Task: estimate the r2SCAN ΔSCF on r2SCAN+rVV10 geometries result for a surface O atom (bonded to H and Si, and to Mg of the adsorbate; 0.2 Å above the adsorbate-free surface's top heavy atom) beside intact adsorbed MgCp2 on α-cristobalite SiO<sub>2</sub>(101) with 4.9 Q³ silanols/nm² (coverage 0.61 per nm²) (remark: its lab check passed, but had no case like this; partly dissociated, with a bond stretched by over 18%).
Answer: E<sub>B</sub>(O 1s) (adsorbate-free surface E<sub>vac</sub> = 0, calibrated to one experimental line) 538.86 eV, oxygen 1s core-electron binding energy shift (ΔCEBE) from the same level in the substrate 0.88 eV, O 1s initial-state shift vs. the substrate line 0.86 eV and relaxation contribution to the O 1s chemical shift with respect to the substrate peak 0.02 eV